NaO2Cl (Cmcm); AK13; hole effective mass mh* harmonically averaged over directions 3.429 mₑ
monoclinic TlAg2CsCl4 (#10); r2SCAN+D4 (remark: doubtful); hole effective mass mh* harmonically averaged over directions 1.421 mₑ
tetragonal AlIn2ScN4 (#82); r²SCAN (remark: doubtful); hole effective mass mh* harmonically averaged over directions 3.714 mₑ
rhombohedral HfZnN2 (#166); r²SCAN; hole effective mass mh* harmonically averaged over directions 0.597 mₑ
monoclinic Nb2Cd3O8 (#12); r²SCAN; hole effective mass mh* harmonically averaged over directions 2.030 mₑ
CsK2InCl6 (R3); SG4 (remark: doubtful); hole effective mass mh* harmonically averaged over directions 5.423 mₑ
BaTlO6I (P312); r2SCAN+rVV10 (remark: doubtful); hole effective mass mh* harmonically averaged over directions 5.474 mₑ
monoclinic ZnCdMg2S4 (#8); BLYP+D3; hole effective mass mh* harmonically averaged over directions 0.756 mₑ